rev-vdW-DF2 predicts that Si$_{3}$H$_{8}$* dissociation to SiH$_{3}$SiH$_{2}$* and SiH$_{3}$* on the Si-terminated TaSi$_{2}$(10-12) surface at a precoverage of 15.7 F nm⁻² (1.53 nm² cell) (remark: this method missed its lab check on clean surfaces' barriers; the surface itself rearranges; the layer rearranges into a lower form than its reference; an adsorbed state may be short-lived; it may split as it lands; the layer has a lower arrangement that the search missed; counts from the reactant's rearranged layer; the search may have missed a lower arrangement of the layer; may include a further rebuilding of the surface; no saddle, and the path may rise further) has a top of the proposed energy profile, referenced to the adsorbed reactant of 2.59 eV.

optB88-vdW on rev-vdW-DF2 geometries gives an ordered monolayer of the carboxylic acid C11H5F17O2 (R-COOH → RCOO* + ½ H2, R = 1H,1H,2H,2H-perfluorodecyl) on clean ZrN(100) surface (2.73 molecules per nm², 2 per cell) (remark: not checked against measurements) a per-molecule reaction energy ΔE$_{r}$ (from the uncoated surface and gaseous reactant, ΔE$_{r}$ < 0 favorable) of -4.18 eV.

r2SCAN meta-GGA gives Ta segregated at the Σ5 (310)[001] symmetric tilt grain boundary in bcc W (one solute atom per 0.79 nm²) (remark: not checked against measurements) a free surface segregation energy E$_{seg}$ (bulk W substitutional reference, most stable site on either fracture surface, exothermic negative) of -0.36 eV.

r²SCAN+rVV10 gives the reaction Zn-O + HBr → Zn-Br + H-O of one molecule with one Zn-O bond in amorphous InGaZnO4 (at one 1.92 Å bond picked for a low transition state, with the attacked Zn bonded to 4 O, and the leaving O to 2 Ga and 1 Zn at angles of 122° and 123° to the bond, before the molecule comes) (remark: a learned potential made the glass) a net Bader charge of the zinc atom under attack of 1.31 e and a partial charge (Bader) on the leaving O of -1.29 e.

r²SCAN+rVV10 gives a C atom (bonded to 3 H and N; one of 4 alike) of intact adsorbed W(NtBu)2(NMe2)2 on bare Mo(110) (coverage 0.65 per nm²) (remark: partly dissociated, with a bond stretched by over 18%; at best metastable, as a reacted form is lower) a minimum C–H bond length of 1.09 Å, a longest C–H bond length of 1.11 Å, a bond distance R(C–N) of 1.46 Å and a height along the surface normal, measured from the adsorbate-free slab's topmost heavy atom of 2.9 Å.

HSE06 ΔSCF on r²SCAN+rVV10 geometries predicts that a Cl atom (in Cl4Nb; bonded to Nb, and to Hf of the surface; one of 3 alike) of reacted NbCl5 (split into Cl4Nb (on Hf and O) and Cl (on Hf)) on clean (-111)-oriented monoclinic HfO$_{2}$ surface (coverage 0.76 per nm²) (remark: its lab check passed, but had no case like this; other products may be lower) has a Cl 2p3/2 binding energy (referenced to the vacuum level of the adsorbate-free surface, calibrated to one measured line) of 203.96 eV.

r²SCAN+rVV10 gives a free-standing (001) film of 6 cation layers cut from polar orthorhombic (Pca21) Hf0.5Zr0.5O2 (polar axis c, Hf and Zr in alternate planes, with 1 × (O replaced by N on the positive face and O replaced by F on the negative face) per 26 Å² cell) (remark: not checked against measurements; rough, as the bare film leaves this phase) an energy change from the bare film (per pair of charges put on the faces, taking up HF and NH3 and giving off H2O, negative if favorable) of 2.520 eV.

HSE06 hybrid DFT predicts that C on Si's site in β-Si3N4 in P63/m (net spin 0 μB at charge 0 and 1 μB at charge -1) (remark: one charge is never the lowest (negative U); from an extrapolated curve; such values missed their lab check) has a lattice relaxation energy in charge state -1, starting from the relaxed structure of charge state 0 of 2.21 eV and a S$_{HR}$ in charge state -1, from the geometry of charge state 0 of 50.

BEEF-vdW on rev-vdW-DF2 geometries predicts that an ordered monolayer of the phosphonic acid C12H24F3O3P (R-PO(OH)2 → RPO3H* + ½ H2, R = 12,12,12-trifluorododecyl) on clean Au(111) (remark: this kind of calculation missed its lab check; without the herringbone reconstruction) has a most favourable monolayer density in terms of energy per molecule (of 3.43, 3.92 and 4.58) of 3.43 molecules/nm².

RPBE at r²SCAN's lattice predicts that Na on Zn's site next to a vacancy of O in wurtzite ZnO in P63mc (charge +1, C1 but nearly Cs symmetry) has an average distance between the defect Na atom and 3 neighboring O atoms of 2.178 Å.

r²SCAN+rVV10 predicts that a shorted capacitor of wurtzite Al0.67Sc0.33N (0001) between Mo(110) electrodes (8 cation planes thick, ordered alloy with zigzag chains of the rarer cation, bcc Mo strained to fit the film, abrupt single-domain model, with 1/3 N removed for each outermost cation at its top interface, polarized toward the top interface, planes counted from the interface that the polarization points away from) (remark: not checked against measurements) has a layer-projected DOS at the Fermi energy, cation layer 1 of 0.042 per eV per cation, a layer-projected DOS at the Fermi energy, cation layer 2 of 0.0047 per eV per cation, a layer-projected DOS at the Fermi energy, cation layer 3 of 0.00062 per eV per cation, a layer-projected DOS at the Fermi energy, cation layer 4 of 0.00014 per eV per cation, a layer-projected DOS at the Fermi energy, cation layer 5 of 0.00044 per eV per cation and a layer-projected DOS at the Fermi energy, cation layer 6 of 0.0036 per eV per cation.

r²SCAN+rVV10//rev-vdW-DF2 gives SiH$_{3}$Cl on the Si-terminated (110) surface of Mo$_{3}$Si precovered with 17.0 O/nm² (1.35 nm² cell) (remark: the same calculation in rev-vdW-DF2 missed its lab check on clean surfaces; the surface itself rearranges; the layer rearranges into a lower form than its reference; it may split as it lands; the search may have missed a lower arrangement of the layer; may include a further rebuilding of the surface) an adsorption energy, with more negative values meaning stronger binding of -0.38 eV.

rev-vdW-DF2 gives the reaction Rh(hfac)(CO)2* → Rh(CO)2* + hfac* on Rh(111) precovered with 0.6 hfac per nm² (1.57 nm² cell, hfac: hexafluoroacetylacetonate) (remark: this method missed its lab check on clean surfaces' barriers; the saddle is mainly another motion than the bond's breaking) an intrinsic activation energy of the surface step, from the adsorbed reactant of 0.83 eV, a transition-state energy relative to the gas-phase reactant of -2.41 eV and a TS energy shift, covered minus clean surface, gas-referenced of 0.11 eV.

ωB97M-V//ωB97X-D3(BJ) predicts that the gas-phase protolysis BCl3 + CH3SH → BCl2SCH3 + HCl (remark: this method missed its lab check on activation energies) has a H(TS) − H(separated reactants) at 298 K on the singlet (S = 0) surface of 66.4 kJ/mol.

HSE06 hybrid DFT predicts that interstitial O near the a-Al$_{2}$O$_{3}$/a-In$_{3}$GaZn$_{2}$O$_{8}$ interface (1.4 Å into the amorphous Al2O3 from interface 2, bonded to 1 Al + 2 O at charge +2, bonded to 3 Al + 1 In at charge -2) (remark: one site in one model; a metastable level; includes a wider rearrangement of the stack; this method missed its lab check) has a defect level (-1/-2) above E$_{V}$ of a-In$_{3}$GaZn$_{2}$O$_{8}$ of 1.22 eV, an energy from the -1/-2 transition level up to the amorphous In$_{3}$GaZn$_{2}$O$_{8}$ CBM of 1.04 eV, a defect level (-1/-2) above E$_{V}$ of a-Al$_{2}$O$_{3}$ of 1.66 eV and an energy from the -1/-2 transition level up to the amorphous Al$_{2}$O$_{3}$ CBM of 3.78 eV.

LAK on r²SCAN geometries gives an O atom (bonded to 3 In and 1 Ga at 2.10 to 2.28 Å) in amorphous indium gallium oxide with an atomic In:Ga ratio of 3:1 (defect-free, quenched sample 5) (remark: such values missed their lab check; a learned potential made the glass; the sign means little, as η is near 1) a C_Q(¹⁷O) of -3.18 MHz.

DD-PBE0 on HSE06 geometries gives Li on Ga's site next to Sc on Ga's site in wurtzite GaN in P63mc (charge 0, spin 1, about Cs symmetry, nucleus: Ga with 4 N at 1.93 to 1.96 Å, 1.96 Å from the atom with the most spin, mean of 2 alike) a ⁶⁹Ga quadrupole coupling constant of 14.0 MHz and a Voronoi spin population of the atom of -0.003 electrons.

ωB97M-V/SMD//B3LYP-D4 with 12 explicit outer waters predicts that [Hf(OH)$_{2}$(H$_{2}$O)$_{6}$]²⁺ + C$_{2}$H$_{5}$NO$_{2}$ = [Hf(C$_{2}$H$_{4}$NO$_{2}$)(OH)(H$_{2}$O)$_{4}$]²⁺ + 3 H$_{2}$O (aqueous) (ligand, in any protonation state: acetohydroxamate) (remark: not checked against measurements, and ωB97M-V/SMD's mean absolute error on binding constants is 2.5 log units) has a log10 equilibrium constant (25 °C) of 8.5 and a Δ$_{r}$G° at 25 °C of -48.4 kJ/mol.

HSE06 hybrid DFT predicts that Mg on Si's site next to S on O's site in α-quartz SiO2 in P3221 (charge +1, spin 1/2, about C1 symmetry, nucleus: O with 1 Si at 1.57 Å and 1 Mg at 1.84 Å, 3.06 Å from the atom with the most spin) (remark: this charge is never the stable one) has a ¹⁷O principal hyperfine coupling constant (smallest in magnitude) of -2.77 MHz, a principal component of A(¹⁷O) with the second-largest magnitude of -2.91 MHz, an oxygen-17 hyperfine interaction tensor eigenvalue farthest from zero of -7.14 MHz and a core-polarization contribution to the ¹⁷O isotropic hyperfine coupling constant of 0.92 MHz.

PBEsol ΔSCF on r²SCAN+rVV10 geometries gives an F atom (bonded to Al of the surface; the lower in binding energy of 2 such) of reacted MoF6 (split into F4Mo (on Al and N) and 2 × F (on Al)) on clean AlN(10-10) (coverage 1.08 per nm²) (remark: its lab check passed, but had no case like this; other products may be lower) a F 1s binding energy (referenced to the vacuum level of the adsorbate-free surface, calibrated to one measured line) of 688.51 eV.

r2SCAN meta-GGA gives O on P's site in zinc-blende InP in F-43m (charge 0, Td symmetry, local vibrational mode: the only one, 3-fold degenerate, in a phonon gap) (remark: may depend on the cell's size and k-points) a fraction of the mode's kinetic energy localized on the defect's O atom of 0.92.

r2SCAN meta-GGA predicts that the Al–B complex ($\mathrm{Al_{Si}}$–$\mathrm{B_{C}}$) in 4H-SiC in P6$_{3}$mc, no. 186 (4H polytype, charge +4, C3v symmetry, local vibrational mode: the 2nd highest of 2, mostly of atoms other than the defect's B, in a phonon gap) has a kinetic energy fraction of the mode localized on a Si neighbor at 2.27 Å from the defect B of 0.03, a mode KE fraction on one Si at 2.28 Å from defect B (higher of 2 values) of 0.03 and a mode KE fraction on one Si at 2.28 Å from defect B (lower of 2 values) of 0.02.

r²SCAN on r²SCAN+rVV10 geometries gives an O atom (in CH4InO; bonded to H and In; accepting 2 H bonds from O) of the adsorbed product of the step O-InMe2* + H2O → O-InMe(OH)* + CH4 (earlier: InMe3 binds at O-H and loses Me as CH4) on hydroxylated rutile SnO2(110), with 4.7 terminal OH and 4.7 bridging OH per nm² (coverage 0.78 per nm²) (remark: the product may have lower forms) a ground-state partial charge on O from Bader analysis of -1.29 e, a Bader charge on core-ionised O, counting the hole's positive charge of -0.80 e and a change in adsorbate Bader electron population from the ground state to the core-hole state (overestimates electron transfer) of 0.20.

r2SCAN meta-GGA gives the H–H complex ($\mathrm{H_{i}}$–$\mathrm{H_{i}}$) in rhombohedral AlLaO$_{3}$ in R-3c, no. 167 (charge 0, Ci symmetry, atom: one of the defect's two H, with 1 H and 2 La as neighbours) a largest principal self-force constant with all other atoms frozen of 30.0 eV/Å², an on-site IFC (intermediate axis, other atoms fixed) of 9.39 eV/Å², a minimum principal value of the onsite force-constant tensor Φ$_{ii}$ (all other atoms clamped) of 2.59 eV/Å² and a decrease in harmonic zero-point energy on replacing hydrogen with deuterium of 84 meV.